We ran r²SCAN+rVV10 on SiH2 adsorbed on bare monoclinic HfO2(-111) (coverage 0.76 per nm², intact) (remark: not checked against measurements; a bond of the surface opens) and found that its E_ads (negative for stable adsorption) is -1.99 eV. We ran HSE06 on V_O with added H near the a-HfO₂/a-In₃GaZn₂O₈ interface (0.5 Å from interface 1 on the amorphous In₃GaZn₂O₈ side) (remark: one site in one model; a metastable level; the passivant doesn't stay bonded at the defect; this method missed its lab check) and found that its defect level (+3/+2) above EV of a-In₃GaZn₂O₈ is 2.24 eV and its defect level (+2/+1) above EV of a-In₃GaZn₂O₈ is 1.02 eV. We ran HSE06 on interstitial B in Dy2O3 (Ia-3) (with the pure elements as reservoirs) (remark: a lower state may be missing; the guest's 4f shell is frozen; not checked against measurements) and found that its defect formation energy at mid-gap is -0.40 eV, its favoured charge state with the Fermi energy at the middle of the band gap is 3 e, its defect formation energy ΔHD,q (q = +3, EF = EV) is -8.61 eV, its defect formation energy ΔHD,q (q = +1, EF = EV) is -0.82 eV, its defect formation energy ΔHD,q (q = 0, EF = EV) is 3.72 eV and its defect formation energy ΔHD,q (q = -1, EF = EV) is 8.59 eV. When the etch step (*N)2SnF2 + HCl(g) → (*N)SnClF2 + *NH (HCl breaking the Sn-N back bond; once the site has reacted with 1 HF; Sn in place of the reacting Si atom; the site also has a dative bond to *NH2) on β-Si₃N₄(0001) with 6.0 × 10¹⁴ NH₂/cm² and 6.0 × 10¹⁴ NH/cm² (A_cell = 1.50 nm²) is calculated with HSE06-D3(BJ)//r²SCAN+rVV10 with a ωB97M-V cluster correction (remark: r2SCAN+rVV10 missed its lab check on barriers; a higher saddle may lie on the way), the transition-state energy minus the sum of the isolated reactant energies is 1.99 eV and the reverse barrier from an intermediate is 2.42 eV. We ran rev-vdW-DF2 on the reaction cyclo[CH2CH2CHCHCH]* → CpH* + H* on Si-terminated TiSi(210) (axes b < c < a) and found that its C-H separation at the saddle point for the dissociating bond is 1.71 Å, its imaginary frequency of the transition state (magnitude, rigid slab) is 923 cm⁻¹, its net atomic Bader charges summed over the adsorbate in the transition state is -1.23 e and its ZPE(TS) − ZPE(reactant state) is -0.19 eV. When L12 NbRu₃ (Pm3̄m) is calculated with r²SCAN + spin-orbit coupling + Boltzmann transport (remark: the same calculation in r2SCAN missed its lab check; the mean free path is too short for Boltzmann transport to be reliable), the phonon-limited electrical resistivity at 295 K is 13.2 uOhm cm, the phonon-limited electrical resistivity at 373 K is 17.1 uOhm cm and the phonon-limited electrical resistivity at 673 K is 32.1 uOhm cm. We ran HSE06 on r²SCAN+rVV10 geometries on a slab model of the orthorhombic Pca21 Hf₀.₅Zr₀.₅O₂ (101) surface (free-standing, 8 cation layers) (polar axis c, Hf and Zr in alternate planes, with 1 × (O²⁻ added on the positive face and O²⁻ taken off on the negative face) per 37 Å² cell) (remark: not checked against measurements; it may have no barrier to the lower form; only metastable; the k-mesh can miss a band edge) and found that its IP of the P+ surface is 7.45 eV, its ionization energy of the negative polar surface is 4.79 eV, its electron affinity (EA) on the face with positive polarisation charge is 3.97 eV, its EA (negative polar face) is 1.30 eV and its computed bandgap energy (counting any surface states) is 3.48 eV. When the gas-phase dissociation MoFCl2 → MoFCl + Cl is calculated with ωB97M-V//ωB97X-D3(BJ) (remark: not checked against measurements), the bond cleavage energy at 0 K is 4.05 eV. When Ge on C's site in 3C-SiC (F-43m) is calculated with DD-RSH-CAM, the spectral width of the emission at T = 300 K (e⁻ capture, initial q = +1) is 0.43 eV. When bis(ethylcyclopentadienyl)ruthenium adsorbed on a full inhibitor layer of 1,3-diisopropylimidazol-2-ylidene (bound by IiPr + H* → C9H17N2*; 0.7 per nm²) on methylated amorphous SiO₂ with 2.8 Si-CH₃/nm² and 1.4 OH/nm² (model of SiOCH) (10 Pa gas pressure, 1.45 nm² cell) is calculated with transition-state theory on rev-vdW-DF2//r²SCAN+rVV10 (remark: not checked against measurements; one patch of a glass that a learned potential made; the slab may have a lower form; with estimated vibrations), the log10 of the fractional coverage of physisorbed or chemisorbed intact molecules in equilibrium with the gas at 250 °C, not counting reactions is -7.6. When the reaction Hf(NMe2)4 → C8H23HfN4* + H* (by C-H scission; Hf(NMe2)4 = tetrakis(dimethylamido)hafnium) at a full inhibitor layer of trimethoxy(propyl)silane (bound by Si(nPr)(OMe)3 → SiC5H13O2* + CH2O* + ½ H2; 2.0 per nm²) on bare Mo(110) (1.54 nm² cell, gas at 10 Pa) is calculated with transition-state theory on r²SCAN+rVV10 (remark: not checked against measurements; assumes that the H is carried off; the inhibitors move aside, over an unknown barrier; with estimated vibrations), the base-10 logarithm of the per-site net rate in s⁻¹ at 150 °C, assuming no competing reactions is -8.3, the base-10 logarithm of the per-site net rate in s⁻¹ at 250 °C, assuming no competing reactions is -7.9 and the base-10 logarithm of the per-site net rate in s⁻¹ at 350 °C, assuming no competing reactions is -7.6. When the reaction Ru(tmm)(CO)3 → Ru(tmm)(CO)2* + CO (Ru(tmm)(CO)3 = tricarbonyl(trimethylenemethane)ruthenium) at a full inhibitor layer of (dimethylamino)trimethylsilane (bound by SiMe3(NMe2) + H* → SiC3H9* + C2H7N; 2.5 per nm²) on amorphous Si2N2O with 1.7 NH2, 3.4 OH and 3.4 NH per nm² (1.18 nm² cell) is calculated with HSE06-D3(BJ)//r²SCAN+rVV10 (remark: not checked against measurements; a spectator ligand has slipped on or left its metal; from a constrained structure, not a true saddle; its edge-sharing tetrahedra may be unusually reactive; one patch of a glass that a learned potential made; the slab has a lower form), the transition-state level, with the zero of energy at the separated reactants is 2.30 eV, the Ea from the adsorbed state is 2.77 eV and the shift of the transition-state energy by the inhibitor, inhibited less uninhibited surface, each at its best site is 1.35 eV. When the CH₂CHCH₂/CoSi(100) adsorption system (Co/Si-terminated, 8.5 SiCl/nm² preadsorbed) (slab cell with a surface area of 1.17 nm²) is calculated with rev-vdW-DF2 (remark: the program warned about an electronic state; an adsorbed state may be short-lived; the search may have missed a lower arrangement of the layer), the adsorbate net charge from Bader charge analysis is 0.17 e, the adsorption-induced work function change is -0.45 eV and the wavenumber of the stiffest harmonic adsorbate mode is 3152 cm⁻¹. We ran transition-state theory on r²SCAN+rVV10 on the reaction Si-CH3 + HCl → Si-Cl + CH4 of one molecule with one Si-CH3 bond in amorphous SiCN:H with a hydrogen content of 39 at.% (simulation cell Si₃₆N₂₂C₂₈H₅₄) (at one 1.87 Å bond taken as typical, where the attacked silicon bonds to 1 H and 3 C and the departing carbon to 3 H and 1 Si, making angles of 105°, 113° and 114° with the bond) (remark: not checked against measurements; the glass is a bond-switching model; may be several orders of magnitude too high; the highest of 2 saddles; a higher saddle may lie on the way; no tunnelling or back reaction) and found that its intrinsic rate constant at 25 °C with the molecule in place at the bond (log10 of the value in s⁻¹) is -13.6 and its log10(r/s⁻¹) for the per-bond rate r at 25 °C and an equilibrium gas pressure of 1 bar is -13.6. When nitrogen substituting for oxygen in amorphous indium gallium zinc oxide (In:Ga:Zn = 5:1:6) (replacing O that had bonds to Zn (1.99 and 2.12 Å) and In (2.05 and 2.31 Å), n-type limit (EF at CBM), ½N₂ and ½O₂ reservoirs) is calculated with HISS (remark: a learned potential made the glass; not checked against measurements, and a related check on crystals missed; a single hole may be bound too weakly; one site in one model), the charged-state formation energy (q = 0) is 4.45 eV. We ran PW6B95-D3(BJ)//ωB97X-D3(BJ) on the product complex of the gas-phase reaction Hf(N(CH3)2)3Cp + HOSiH2OSiH2OH → Hf(OSiH2OSiH2OH)(N(CH3)2)2Cp + HN(CH3)2 (singlet; second reactant: a molecular model of a pair of neighbouring silanols; surface modeled: silica) (remark: not checked against measurements) and found that its 298 K enthalpy referenced to the isolated reactants is -176.8 kJ mol⁻¹. We ran r2SCAN on an O atom (bonded to 2 In and 1 Ga at 1.81 to 2.18 Å) in amorphous oxide of In and Ga in the atomic ratio 1:2 (quenched, defect-free, sample ID 2) (remark: such values missed their lab check; a learned potential made the glass) and found that its ¹⁷O quadrupole coupling constant (C_Q) is 5.08 MHz and its EFG asymmetry parameter η is 0.16. When the isolated neutral Be–B diatomic system (ΔE = E_pair − ΣE_atom, lowest electronic state identified) is calculated with scalar-relativistic r²SCAN (remark: not checked against measurements), the pair potential V(r) at r = 1.2 Å is 3.159 eV, the pair potential V(r) at r = 1.3 Å is 1.077 eV, the pair potential V(r) at r = 1.4 Å is -0.227 eV and the pair potential V(r) at r = 1.5 Å is -0.980 eV. When the Σ17(334)[11̄0] symmetric tilt grain boundary of fcc gold is calculated with RPBE (remark: the same calculation in r2SCAN missed its lab check; a lower structure may exist; may depend on the cell's size), the interfacial energy of the grain boundary is 0.212 J/m2. We ran RPBE//rev-vdW-DF2 on EtCpH adsorbed on Al/Ni-terminated NiAl(110) (EtCpH: 1-ethylcyclopentadiene) (remark: the same calculation in rev-vdW-DF2 missed its lab check) and found that its adsorption energy (negative values indicate binding) is 0.47 eV and its E_f (vs. CH₄(g), H₂(g)) is 8.42 eV. We ran PBEsol + a wind-force scattering model on the jump of one solute Ir atom into a neighboring W vacancy in W (Im3̄m) (d = 2.74 Å, Δ(x, y, z) = (0.5, 0.5, 0.5) in fractional coordinates) (remark: the same calculation in r2SCAN missed its lab check; its sign is often wrong in transition metals) and found that its electron-wind parameter K = ρZ_wind for I ∥ jump vector, counted negative when the wind drives the atom along the electron flow is -351 uOhm cm. When the reaction SiH4(g) → SiH3* + H* (dissociative adsorption) at the two atoms of one dimer (bare Ge and bare Ge) on clean Ge(001) 2×1 (in-plane supercell area 2.56 nm²) is calculated with RPBE//r²SCAN+rVV10 (remark: not checked against measurements), the adsorption energy before reaction, E(adsorbed) − E(separated) is 0.21 eV and the E_rxn (product vs. separated reactants) is -0.83 eV. When the reaction Ti(NMe2)4 → C8H23N4Ti* + H* (by C-H scission; Ti(NMe2)4 = tetrakis(dimethylamido)titanium) at a full inhibitor layer of acetic acid (bound by AcOH → C2H3O2* + ½ H2; 7.6 per nm²), less one molecule per cell, on bare Ru(0001) (1.57 nm² cell) is calculated with rev-vdW-DF2//r²SCAN+rVV10 (remark: not checked against measurements; a product has no bond to the surface, and might desorb), the ΔE_rxn (separated reactants → adsorbed products) is 0.38 eV. We ran r²SCAN with semicore states on an In atom (bonded to 6 O at 2.09 to 2.36 Å) in amorphous In-Ga-Zn-O (In:Ga:Zn = 3:1:1) (quenched, defect-free, sample ID 4) (remark: such values missed their lab check, which had only other elements; a learned potential made the glass) and found that its quadrupole coupling constant C_Q of ¹¹⁵In is -279 MHz.